- EuNb2B6 [P6/mmm]: DFT (r2SCAN) E_form -0.67 eV/atom
- Eu2HF3 [Pmn21]: DFT (r2SCAN) mean atomic volume 14.7 Å³ per atom
- cubic AgF₆PdTl₂ [Fm3̄m]: DFT (r2SCAN) ρ_calc 7.51 g/cm^3, decomposition energy (negative if stable) 10 meV atom⁻¹, cohesion energy 3.31 eV/atom, density of states at the Fermi energy 0.13 per eV per atom
- tetragonal Cl₂Co₂Se [I4̄m2]: DFT (r2SCAN) net spin moment 0.00 Bohr magnetons per atom
- orthorhombic CrFO [Pmn2₁], element: Cr: r2SCAN+U+V average linear-response Hubbard U (r2SCAN) 5.93 eV, metal–ligand ⟨V⟩ (LR, r2SCAN) 1.18 eV
- orthorhombic B₃O₈PSr [P2₁2₁2₁]: G0W0@r2SCAN calculated difference between the direct and fundamental G0W0 band gaps without excitonic effects 0.00 eV
- PbHf2O5 [Amm2]: DFT-PBE net spin moment 0.00 Bohr magnetons per atom
- orthorhombic B₁₂Ce₃Si₂ [Cmmm]: DFT (r2SCAN) ρ_calc 5.03 g/cm^3, decomposition energy (negative if stable) 10 meV atom⁻¹, cohesion energy 6.21 eV/atom, density of states at the Fermi energy 0.35 per eV per atom
- monoclinic Cl₂HgO₄Si₂ [P2₁/m]: r2SCAN+rVV10 mean atomic volume 18.4 Å³ per atom
- monoclinic Ag₂BrCl₉Cs₂La₂ [C2]: r2SCAN+rVV10 decomposition energy (negative if stable) 42 meV atom⁻¹
- BaMg2Sn2 [P4/nmm]: DFT (r2SCAN) net spin moment 0.00 Bohr magnetons per atom
- Si2O3(OH)2·3H2O [P1]: r2SCAN+rVV10 mean atomic volume 10.6 Å³ per atom
- hexagonal LiCl (lithium chloride) [P6₃/mmc]: r2SCAN0 E_form -2.09 eV/atom; vs measured: LiCl (Fm-3m): formation enthalpy = -408.6 kJ/mol (298 K)
- CsPbBr2Cl [Pnma]: r2SCAN+rVV10 shear modulus G 8 GPa, Young's modulus of elasticity 20 GPa
- monoclinic Co₃F₈ [C2/m], transition: Curie: r2SCAN+U fit to orders, Monte Carlo Curie temperature from energy mapping 148 K
- monoclinic Ca₂Rb₅Se₁₂Y₅ [Pm]: r2SCAN+rVV10 (remark: the crystal is unstable) decomposition energy for Se(s) loss 4.02 eV per Se atom